Within detailed balance with unit sticking on rev-vdW-DF2, CH$_{3}$CCC(CH$_{3}$)O adsorbed on RhAl(110) exposing both Al and Rh atoms (remark: this method missed its lab check on binding energies) is found to have a log10 of the desorption rate constant in s⁻¹ (200 °C) of -9.7, a log10 of the desorption rate constant in s⁻¹ (300 °C) of -4.6 and a log10 of the desorption rate constant in s⁻¹ (400 °C) of -1.1.
a lone Au ad-atom on Rh(111) (prior to any reaction with the substrate) was studied in r2SCAN+rVV10 (remark: this method missed its lab check; the slab's magnetism may be an artefact), where its binding energy against the free atom (positive if bound) equals 3.47 eV.
Within r2SCAN+rVV10 on r2SCAN geometries, brittle cleavage along a (111) sheet of Nb solutes occupying Cu lattice sites in Cu (Fm$\bar{3}$m, #225) (Nb coverage 4.52 atoms nm⁻² or 1 per 4 primitive 1×1 cells, no net cell charge, cleavage through a 2.06 Å interlayer gap) (remark: not checked against measurements) is found to have a relaxed work of separation (both faces together) of 3.61 J/m².
Within r2SCAN+rVV10, the reaction O-H* + Ru(EtCp)(NC4H4) → O-Ru(EtCp)* + pyrrole (Ru(EtCp)(NC4H4) = (ethylcyclopentadienyl)(pyrrolyl)ruthenium) on methylated amorphous SiO$_{2}$ with 2.8 Si-CH$_{3}$/nm² and 1.4 OH/nm² (model of SiOCH) (1.45 nm² supercell) (remark: this method missed its lab check on barriers; one patch of a glass that a learned potential made; the slab may have a lower form) is found to have an activation barrier (from the adsorbed state) of 1.21 eV and a transition-state energy (relative to the separated reactants) of 0.15 eV.
Within r2SCAN+rVV10, a Pca2_1 Hf$_{0.5}$Zr$_{0.5}$O$_{2}$(111) ferroelectric capacitor with Rh(111) electrodes under short-circuit boundary conditions (8 cation planes thick, ordered alloy, fcc Rh strained to fit the film, abrupt single-domain model, polarization counted from cubic fluorite, at the interface that the polarization points toward) (remark: not checked against measurements) is found to have an areal density of contacts from the film's Hf to the electrode's Rh of 13.3 per nm², a shortest length of contacts from the film's Hf to the electrode's Rh of 2.91 Å and a mean length of contacts from the film's Hf to the electrode's Rh of 3.24 Å.
Within RPBE//rev-vdW-DF2, CH$_{3}$O overlayer on CsCl-structured RuSi(110) with both Ru and Si exposed (surface cell area 0.97 nm²) (remark: not checked against measurements; the surface itself rearranges; at best metastable in rev-vdW-DF2; may be far too high, as forms that rebuild the surface were set aside) is found to have a mean formation energy per adsorbate (10.3 per nm², against CH4(g), H2O(g) and H2(g)) of 1.77 eV, a mean formation energy per adsorbate (11.3 per nm², against CH4(g), H2O(g) and H2(g)) of 2.03 eV and a mean formation energy per adsorbate (12.3 per nm², against CH4(g), H2O(g) and H2(g)) of 2.27 eV.
Antisite Al on the Hf sublattice (AlHf) in HfAl (Cmcm, #63) was studied in PBEsol + dilute-defect thermodynamics with r2SCAN vibrations (remark: not checked against measurements), where its log10 of the equilibrium concentration per lattice site at 400 °C (stoichiometric crystal) equals -8.3, its log10 of the equilibrium concentration per lattice site at 400 °C (0.2 at.% excess Al) equals -2.7 and its log10 of the equilibrium concentration per lattice site at 400 °C (0.2 at.% excess Hf) equals -14.0.
Within LAK on r2SCAN geometries, an O atom (neighbours Ga at 1.81 Å (which has 3 O), Zn at 2.01 Å (4 O), In at 2.11 Å (5 O); 4.11 Å from the defect) at an O vacancy holding one H (charge 0; as H on metal; the missing O was bonded to 1 Ga and 2 Zn; nearest metals Zn at 1.9 Å, Ga at 1.9 Å, Zn at 2.2 Å, Ga at 2.8 Å and Zn at 2.9 Å) in amorphous InGaZnO$_{4}$ (a-InGaZnO$_{4}$) (remark: not checked against measurements; a learned potential made the glass; the structure isn't a minimum in HSE06; this form is never the stable one in HSE06) is found to have an isotropic ¹⁷O hyperfine coupling of -43.0 MHz, a principal ¹⁷O hyperfine value (smallest in size) of -29.5 MHz, a principal ¹⁷O hyperfine value (middle in size) of -30.0 MHz and a principal ¹⁷O hyperfine value (largest in size) of -69.5 MHz.
N_Sb at the ISF on the (111) plane in InSb (F$\bar{4}$3m, #216) (charge state 0) was studied in r2SCAN (VASP) (remark: not checked against measurements; the reference site may not be converged), where its segregation energy (on the site nearest the fault plane, negative if bound) equals 0.019 eV.
Within LDA on r2SCAN+rVV10 geometries, an unsupported (001) nanosheet comprising 6 cationic layers of orthorhombic Pca21-HfO$_{2}$ (polar axis c, 1×2 cell, with 2 × (OH⁻ added on the positive face and H⁺ added on the negative face), doped with 1 Al for Hf and 1 F for O per 52 Å² cell, dopants in the outermost cation layer at the polarization's positive face) (remark: the same calculation in r2SCAN+rVV10 missed its lab check) is found to have a segregation energy from the film's middle (negative if favorable) of -1.267 eV per Al.
A surface Ru atom (bonded to 2 H and 9 Ru, and to O of the adsorbate; level with the adsorbate-free surface's top heavy atom; one of 2 alike) beside reacted Co(CO)3(NO) (turned into C3HCoNO4 (with H from the slab, on H and Ru)) on Ru(0001) slab with H adatoms in threefold fcc sites at full monolayer coverage (surface concentration Γ = 0.99 nm⁻²) was studied in r2SCAN ΔSCF on r2SCAN+rVV10 geometries (remark: its lab check passed, but had no case like this; other products may be lower), where its core-level Ru 3d5/2 binding energy (from the Fermi level, calibrated to one measured line) equals 279.95 eV, its core-level Ru 3d5/2 binding-energy shift (relative to the substrate's own line) equals -0.04 eV, its initial-state part of the Ru 3d5/2 shift (relative to the substrate's own line) equals 0.01 eV and its final-state (screening) part of the Ru 3d5/2 shift (relative to the substrate's own line) equals -0.05 eV.
Within r2SCAN+rVV10 with HSE06 band edges, C on S's site in 1T-HfS2 (P-3m1) (with the pure elements as reservoirs) (remark: not checked against measurements) is found to have a formation energy with Fermi level in mid gap of 5.01 eV and a most stable charge with Fermi level in mid gap of -2 e.
interstitial Mg in amorphous TaC (relaxation started from the biggest holes in the network, averaged over sites) was studied in DFT (r2SCAN) (remark: a learned potential made the glass), where its Bader charge of Mg (at rest) equals 1.64 e, its Bader volume of Mg (at rest) equals 5.2 Å³, its magnetic moment of Mg (at rest) equals 0.0 μB and its distance from Mg to its nearest atom (at rest) equals 2.18 Å.
Within r2SCAN+rVV10//rev-vdW-DF2, the fragmentation of surface-bound Al(N(CH$_{3}$)$_{2}$)(CH$_{3}$) into Al(CH$_{3}$) and N(CH$_{3}$)$_{2}$ adsorbates on the aluminum-terminated (110) facet of Al$_{3}$Ta (remark: this method puts whole depositions too far uphill) is found to have a reaction energy (each species adsorbed separately) of 0.61 eV.
a two-atom system of uncharged Zn and W in free space (in the lowest electronic state located) was studied in scalar-relativistic r2SCAN, where its energy of the next electron configuration found above the lowest (1.1 Å apart) equals 0.06 eV, its energy of the next electron configuration found above the lowest (1.2 Å apart) equals 0.12 eV, its energy of the next electron configuration found above the lowest (1.3 Å apart) equals 0.02 eV, its energy of the next electron configuration found above the lowest (1.4 Å apart) equals 0.24 eV, its energy of the next electron configuration found above the lowest (1.5 Å apart) equals 0.51 eV and its energy of the next electron configuration found above the lowest (1.6 Å apart) equals 0.28 eV.
Within transition-state theory on r2SCAN-D4//PBE0-D3(BJ), the gas-phase reaction BiH2(NHtBu) → BiH2(NH2) + Me2C=CH2 (remark: not checked against measurements) is found to have a log10 of the high-pressure rate constant in s⁻¹ (200 °C) of -11.2, a log10 of the high-pressure rate constant in s⁻¹ (300 °C) of -6.9 and a log10 of the high-pressure rate constant in s⁻¹ (400 °C) of -3.9.
Within a collision-limit estimate on r2SCAN-D4//PBE0-D3(BJ) with Lindemann falloff, the gas-phase reaction CH2CCO → CH2C + CO (remark: not checked against measurements) is found to have a log10 of an upper bound on the rate constant in s⁻¹ (300 °C, in 100 Pa of N2) of -7.2.
Within r2SCAN+rVV10, the reaction P-O + HCl → P-Cl + H-O of one molecule with one P-O bond in P-doped silica glass (PSG, atomic P/Si = 1/8, Si$_{32}$P$_{4}$O$_{74}$ supercell) (single site picked for low TS energy, d(P–O) = 1.58 Å, attacked P coordination 4 O, leaving O coordination 1 P + 1 Si, ∠P–O–Si = 137°) (remark: this method missed its lab check on reaction energies; the glass is a bond-switching model) is found to have a free energy of reaction (each gas at 1 bar, 25 °C) of 0.54 eV, a free energy of reaction (each gas at 1 bar, 400 °C) of 1.12 eV and a free energy of reaction (each gas at 1 bar, 900 °C) of 1.85 eV.
Within HSE06 on r2SCAN geometries, a Ga atom (bonded to 4 O at 1.83 to 1.96 Å) in a-In–Ga–Zn–O with cation ratio In:Ga:Zn = 1:4:1 (melt-quench model no. 2, without defects) (remark: such values missed their lab check; a learned potential made the glass) is found to have a quadrupole coupling C_Q of ⁷¹Ga of 23.3 MHz.
Within scalar-relativistic PBE0, a two-atom system of uncharged Tc and In in free space (lowest potential curve found, separated-atom asymptote set to zero) (remark: not checked against measurements) is found to have an interaction energy (0.35 Å apart) of 8331.7 eV, an interaction energy (0.4 Å apart) of 5710.0 eV, an interaction energy (0.45 Å apart) of 4083.2 eV, an interaction energy (0.5 Å apart) of 3024.8 eV, an interaction energy (0.6 Å apart) of 1733.5 eV and an interaction energy (0.7 Å apart) of 1003.6 eV.
Within DFT (r2SCAN), an O atom (bonded to 3 In at 2.07 to 2.16 Å) in a-In–Ga–Zn–O with cation ratio In:Ga:Zn = 5:1:3 (melt-quench model no. 2, without defects) (remark: such values missed their lab check; a learned potential made the glass) is found to have a quadrupole coupling C_Q of ¹⁷O of 4.09 MHz and a field-gradient asymmetry η of 0.46.
Within r2SCAN+rVV10, the reaction HfCl4 → HfCl3* + Cl* at a full inhibitor layer of 2,2,6,6-tetramethyl-3,5-heptanedione (enol) (bound by Hthd + OH* → C11H19O2* + H2O; 1.7 per nm²), less one molecule per cell, on a-HfO$_{2}$ with an OH site density of 6.7 sites/nm² (1.19 nm² supercell) (remark: one patch of a glass that a learned potential made) is found to have a Bader charge of the reacting O atom at the transition state of -1.38 e and a Bader charge of the reacting Cl atom at the transition state of -0.70 e.
the gas-phase dissociation tBuSH⁺ → CH3C(CH2)(CH3)SH + H⁺ (parent molecule: tert-butanethiol) was studied in ωB97M-V//ωB97X-D3(BJ) (remark: not checked against measurements), where its dissociation energy at 0 K equals 8.81 eV.
the reaction Si2H6* → 2 SiH3* on Si-terminated CoSi2(111) precovered with 3.6 CO per nm² (surface cell area 1.12 nm²) was studied in RPBE//rev-vdW-DF2 (remark: the reactant is unbound in this method, so this means little), where its activation barrier from the adsorbed reactant equals 1.50 eV.
Within RPBE//r2SCAN+rVV10, an inhibitor layer of (dimethylamino)trimethylsilane (bound by SiMe3(NMe2) → SiC5H14N* + ½ H2) on clean tungsten (110) surface (1.48 nm² supercell) (remark: r2SCAN+rVV10 missed its lab check on layers' densities and losses) is found to have a saturation coverage (until sites run out or further molecules gain over 1.2 eV less than the first) of 2.0 molecules per nm².
Within PBE0-D3(BJ)/SMD//B3LYP-D4, the rupture of the Si–N linkage of Si(NH$_{2}$)$_{2}$F-NHSiH$_{3}$, a molecular model of silicon nitride, by HF together with HCl in aqueous medium (3 additional explicit water molecules, 1 M preassociated etchant, associative pathway) (remark: this method missed its lab check; the change with temperature is unreliable; probably overstates the barrier, as another protonated group would leave first; ωB97M-V's Si-N barriers are far below those from measured etch rates) is found to have a log10 of the Eyring rate per bond in s⁻¹ (80 °C, 1 mol/L of preassociated etchant) of 8.1.
Within rev-vdW-DF2, the Mo(321) surface with a 2,4-pentanedionate adlayer (1.11 nm² cell, acac: acetylacetonate) (remark: a forced packing, past saturation) is found to have a work function (4.5 per nm²) of 2.99 eV and a mean Bader charge per adsorbate (4.5 per nm²) of -1.04 e.
RuAl (Pm$\bar{3}$m, #221) (under uniaxial tension along [211], all other stress components relaxed) was studied in DFT (r2SCAN), where its Young's modulus (at small strain) equals 306 GPa.
Within DFT (r2SCAN), Na$_{2}$Li$_{5}$Sn$_{4}$ (R$\bar{3}$m, #166) is found to have a lattice constant a (hexagonal axes) of 4.925 Å and a lattice constant c (hexagonal axes) of 73.004 Å.
Within r2SCAN on r2SCAN+rVV10 geometries, an N atom (bonded to 2 C and Hf, and to Al of the surface; one of 3 alike) of intact adsorbed Hf(NEtMe)4 on bare, unpassivated (0001) surface of the α polymorph of Al$_{2}$O$_{3}$ (surface concentration Γ = 0.73 nm⁻²) is found to have a Bader charge of N (ground state) of -1.41 e, a Bader charge of N (with the core hole, counting its charge) of -1.27 e, an adsorbate's gain of Bader electrons with the core hole (which overstates the charge transfer) of 0.16 and a range of the initial-state N 1s shifts over the like atoms (highest less lowest) of 0.11 eV.
a two-atom system of uncharged N and Kr in free space (lowest potential curve found, separated-atom asymptote set to zero) was studied in scalar-relativistic r2SCAN (remark: not checked against measurements), where its interaction energy (1.5 Å apart) equals 5.143 eV, its interaction energy (1.6 Å apart) equals 3.873 eV, its interaction energy (1.8 Å apart) equals 2.744 eV, its interaction energy (2 Å apart) equals 1.945 eV, its interaction energy (2.2 Å apart) equals 1.027 eV and its interaction energy (2.4 Å apart) equals 0.521 eV.
the ligand redistribution ZrF$_{4}$(g) + AlH(CH$_{3}$)$_{2}$(g) → ZrHF$_{3}$(g) + Al(CH$_{3}$)$_{2}$F(g) was studied in collision-limit rate theory on PBE0-D3(BJ)//ωB97X-D3(BJ) (remark: not checked against measurements; no saddle was found, and the real rate may be far lower; the pair may be trapped as a complex), where its log10 of an upper bound on the rate constant in cm³ molecule⁻¹ s⁻¹ (100 °C, high-pressure limit) equals -12.5, its log10 of an upper bound on the rate constant in cm³ molecule⁻¹ s⁻¹ (200 °C, high-pressure limit) equals -11.7, its log10 of an upper bound on the rate constant in cm³ molecule⁻¹ s⁻¹ (300 °C, high-pressure limit) equals -11.1 and its log10 of an upper bound on the rate constant in cm³ molecule⁻¹ s⁻¹ (400 °C, high-pressure limit) equals -10.7.